DFT results

Calculations on Mn$_2$RhSe$_4$ (space group C2/m) (120-degree spiral spin configuration) with HSE yield a largest atomic spin magnetic moment of 3.966 μB. Calculations on C$_8$H$_{24}$N$_6$NiO$_4$ (space group P$\bar{1}$) with r²SCAN+rVV10 yield a largest atomic spin magnetic moment of 1.540 μB.